Calculated properties

Cl in the Σ = 5 (210) symmetric tilt boundary of fcc Cu, tilt axis [001], with 1.17 solute atoms per square nanometre / r2SCAN meta-GGA (remark: this method missed its lab check) / most negative segregation energy among the sites, from the most stable site in bulk Cu (negative = attractive): -1.20 eV